First-principles data

crystal  system  functional  remark  result
an isolated pair of neutral Nb and Rh atoms  lowest electronic state found, relative to the separate atoms  scalar-relativistic PBE0  not checked against measurements  interaction energy (1.3 Å apart) 36.89 eV; interaction energy (1.4 Å apart) 20.03 eV; interaction energy (1.5 Å apart) 9.570 eV; interaction energy (1.6 Å apart) 3.287 eV; interaction energy (1.8 Å apart) -2.376 eV; interaction energy (2 Å apart) -3.737 eV
calcium–lead neutral-atom pair in isolation  lowest electronic state found, relative to the separate atoms  scalar-relativistic LDA  not checked against measurements; lacks spin-orbit coupling, which matters here  interaction energy (1.6 Å apart) 18.70 eV; interaction energy (1.8 Å apart) 8.441 eV; interaction energy (2 Å apart) 3.607 eV; interaction energy (2.2 Å apart) 0.997 eV; interaction energy (2.4 Å apart) -0.590 eV; interaction energy (2.6 Å apart) -1.421 eV
bromine–rhenium neutral-atom pair in isolation  lowest electronic state found, relative to the separate atoms  scalar-relativistic Hartree-Fock  not checked against measurements; lacks spin-orbit coupling, which matters here  interaction energy (1.1 Å apart) 140.6 eV; interaction energy (1.2 Å apart) 91.65 eV; interaction energy (1.3 Å apart) 60.27 eV; interaction energy (1.4 Å apart) 39.62 eV; interaction energy (1.5 Å apart) 25.55 eV; interaction energy (1.6 Å apart) 16.19 eV
tellurium–lead neutral-atom pair in isolation  lowest electronic state found, relative to the separate atoms  scalar-relativistic CCSD(T)  not checked against measurements  interaction energy (1 Å apart) 376.9 eV; interaction energy (1.1 Å apart) 240.6 eV
hydrogen–bismuth neutral-atom pair in isolation  lowest electronic state found, relative to the separate atoms  scalar-relativistic Hartree-Fock  not checked against measurements; lacks spin-orbit coupling, which matters here  interaction energy (1.1 Å apart) 7.610 eV; interaction energy (1.2 Å apart) 4.068 eV; interaction energy (1.3 Å apart) 1.771 eV; interaction energy (1.4 Å apart) 0.315 eV; interaction energy (1.5 Å apart) -0.568 eV
an isolated pair of neutral F and Re atoms  lowest electronic state found, relative to the separate atoms  scalar-relativistic r2SCAN  not checked against measurements; lacks spin-orbit coupling, which matters here  interaction energy (0.8 Å apart) 165.6 eV; interaction energy (0.9 Å apart) 95.72 eV; interaction energy (1 Å apart) 55.57 eV; interaction energy (1.1 Å apart) 31.52 eV; interaction energy (1.2 Å apart) 16.90 eV; interaction energy (1.3 Å apart) 8.142 eV
barium–iridium neutral-atom pair in isolation  lowest electronic state found, relative to the separate atoms  scalar-relativistic ωB97M-V  not checked against measurements  interaction energy (0.9 Å apart) 533.3 eV; interaction energy (1 Å apart) 331.8 eV; interaction energy (1.1 Å apart) 206.4 eV
argon–molybdenum neutral-atom pair in isolation  lowest electronic state found, relative to the separate atoms  scalar-relativistic CCSD(T)  not checked against measurements  interaction energy (0.8 Å apart) 311.3 eV; interaction energy (0.9 Å apart) 194.7 eV; interaction energy (1 Å apart) 124.9 eV; interaction energy (1.1 Å apart) 83.31 eV; interaction energy (1.2 Å apart) 56.29 eV; interaction energy (1.3 Å apart) 38.34 eV
aluminum–cadmium neutral-atom pair in isolation  lowest electronic state found, relative to the separate atoms  scalar-relativistic PBE0  not checked against measurements  interaction energy (1.8 Å apart) 4.538 eV; interaction energy (2 Å apart) 1.926 eV; interaction energy (2.2 Å apart) 0.605 eV; interaction energy (2.4 Å apart) -0.026 eV; interaction energy (2.6 Å apart) -0.291 eV
beryllium–tellurium neutral-atom pair in isolation  lowest electronic state found, relative to the separate atoms  scalar-relativistic MP2  not checked against measurements  interaction energy (0.9 Å apart) 67.11 eV; interaction energy (1 Å apart) 44.35 eV; interaction energy (1.1 Å apart) 29.66 eV; interaction energy (1.2 Å apart) 19.58 eV; interaction energy (1.3 Å apart) 12.38 eV; interaction energy (1.4 Å apart) 7.203 eV
an isolated pair of neutral Fe and Co atoms  lowest electronic state found, relative to the separate atoms  scalar-relativistic CCSD(T)  not checked against measurements; less sure, as one determinant describes the pair poorly  interaction energy (0.8 Å apart) 180.3 eV; interaction energy (1.5 Å apart) 4.035 eV; interaction energy (1.6 Å apart) 1.800 eV; interaction energy (1.8 Å apart) 0.028 eV
magnesium–argon neutral-atom pair in isolation  lowest electronic state found, relative to the separate atoms  scalar-relativistic MP2  not checked against measurements  interaction energy (0.125 Å apart) 10898.6 eV; interaction energy (0.15 Å apart) 7987.0 eV; interaction energy (0.2 Å apart) 4641.5 eV; interaction energy (0.25 Å apart) 2917.8 eV; interaction energy (0.3 Å apart) 1966.2 eV; interaction energy (0.35 Å apart) 1407.8 eV